Simulation summary

Q: What does RPBE on rescaled r²SCAN geometries give for F bound to a monovacancy in Zr [P6_3/mmc] (equilibrium vacancies, 1 bar HF + 1 bar H2, compound formation excluded) (remark: not checked against measurements)?
A: The log10 of the fluorine solubility (atoms per host atom) at 100 °C is -14.3, the log10 of the fluorine solubility (atoms per host atom) at 400 °C is -9.5 and the log10 of the fluorine solubility (atoms per host atom) at 800 °C is -7.2.